DFT results

Crystal  Space group  System  Functional  Remark  Result  measured
titanium dioxide(B)  -  under uniaxial strain of -3% in the [010] direction  r²SCAN  -  energy difference ΔE with respect to the unstrained lattice 8.941 meV atom⁻¹; stress along the uniaxial loading direction (positive for tension) -7.692 GPa  -
vanadium dioxide(B)  -  using the TiO2 cell parameters  PBEsol  -  average nearest-neighbor distance 1.830 Å; d_avg (V site to first-shell neighbours) 1.937 Å  -
α-quartz silica  -  under 8 GPa  optB88-vdW  -  me* 0.48 m_e  SiO2 (amorphous): electron mass = 0.5 m_e (film, tunnelling effective mass, thermally grown thin oxide, Fowler-Nordheim tunnelling)
Al2AsSb  Pmn21  -1.5% uniaxial strain along [010]  PBE+D3(BJ)  -  hole conductivity effective mass (directional harmonic mean) 0.328 m_e  -
Ca3CdO4  Cmmm  -1.5% uniaxial strain along [100]  PBEsol  -  volume 13.3 Å^3/atom  -
KLaBiTaO6  P4mm, No. 99  -  PET-OMat-S (machine-learned potential)  doubtful: this method may have relaxed the cell to another structure than the given one  volume 16.2 Å^3/atom  -
CsGaOSe  Pmm2  at 1.5 GPa  LDA  -  computed band-gap energy 0.00 eV  -
Zr2S3Se  P3m1, No. 156  -  LDA  -  E_form -1.75 eV/atom  -